Calculated properties

crystal, case, theory, remark, result
amorphous In-Zn mixed oxide with a molar In-to-Zn ratio of 1:3, "O atom (bonded to 1 In and 2 Zn; 3.61 Å from the defect) at interstitial H (charge -1; as H on metal; nearest metals In at 1.8 Å, Zn at 2.5 Å, Zn at 2.6 Å, Zn at 2.7 Å and Zn at 3.2 Å)", r²SCAN, such values missed their lab check; a learned potential made the glass; usually not the lowest form at this charge, ¹⁷O quadrupolar coupling constant C_Q 4.46 MHz; quadrupole asymmetry parameter η 0.78
Zn-doped 3C-SiC (F-43m) with 6.25% of the C sites substituted (3.0×10²¹ cm⁻³), "periodic dopants in charge state q = 0, undoped lattice parameters from r2SCAN, w/o SOC", r²SCAN, not checked against measurements; the valence band edge is ill-defined, mean energy of the minority-spin Zn p level in the conduction band (above the valence band edge) 1.95 eV; bottom of the minority-spin Zn p level in the conduction band (above the valence band edge) 1.77 eV; top of the minority-spin Zn p level in the conduction band (above the valence band edge) 2.22 eV; filling of the minority-spin Zn p level in the conduction band 0.0 %; share on Zn of the minority-spin Zn p level in the conduction band 27 %